First-principles data

* Sc2TiRh5B2 (space group P4/mbm): DFT (r2SCAN) Sc-site V$_{zz}$ 1.23 ×10²¹ V/m², EFG asymmetry (Sc) 0.88, abs(C$_{Q}$) for Sc 6.56 MHz, Sc NQR frequency ν$_{NQR}$ (highest line) 1.29 MHz, Ti-site V$_{zz}$ -0.52 ×10²¹ V/m², EFG asymmetry (Ti) 0.00
* CeSb (space group Fm$\bar{3}$m): r2SCAN+rVV10 interband part of Im ε(ω) at a photon energy of 0.5 eV 3.2, interband part of Im ε(ω) at a photon energy of 0.75 eV 4.1, interband part of Im ε(ω) at a photon energy of 1 eV 9.8, interband part of Im ε(ω) at a photon energy of 1.25 eV 11, interband part of Im ε(ω) at a photon energy of 1.5 eV 13, interband part of Im ε(ω) at a photon energy of 2 eV 11
* CaLa3Al2 (space group Pmc21): DFT (r2SCAN) spontaneous magnetization 0.020 T, spin polarization at the Fermi level 17 %
* Na$_{2}$IrTeO$_{6}$ (space group R3): DFT (r2SCAN) effective DOS N$_{v}$ (T = 300 K) 7.8e+20 cm^-3, splitting between the top valence band and the next same-spin band 0.01 eV, energy offset to the valence-band maximum of the other spin channel 0.20 eV
* Cu$_{6}$GaSn (space group Pmm2): DFT (r2SCAN) theoretical band gap including spin-orbit coupling 0.00 eV
* YNi$_{2}$Ga$_{2}$ (space group I4/mmm): DFT (r2SCAN) interband part of Im ε(ω) at a photon energy of 3 eV 9.1, interband part of Im ε(ω) at a photon energy of 5 eV 9.0
* Sc$_{2}$AgAl$_{3}$ (space group Fmmm): DFT (r2SCAN) mean Bader atomic volume of scandium 12.2 Å³, mean Bader atomic volume of silver 27.6 Å³, mean Bader atomic volume of aluminum 19.8 Å³
* YAlGe (space group I4/mmm): DFT (r2SCAN) resistivity–mean free path product along the worst axis 17.3 ×10⁻¹⁶ Ω m²